Computed values

1. MgSn$_2$Br$_4$Cl$_2$ [C2/m]: r2SCAN+rVV10 theoretical E$_P$ at the smallest direct gap 0.00 eV
2. Hf$_2$SiO$_6$ [Imm2]: DFT-r2SCAN average volume per atom 11.1 Å³/atom
3. Zr$_3$Bi [Pm$\bar{3}$n]: PBEsol with the coupling to phonons electronic heat capacity coefficient γ$_{el}$ 32.61 mJ/(mol K²)
4. VNiSn [P6$_3$/mmc]: DFT-r2SCAN ρ 8.32 g/cc, formation energy with respect to competing phases 11 meV/atom, E$_{coh}$ 4.38 eV atom⁻¹, total density of states (TDOS) at E$_F$ 0.68 per eV per atom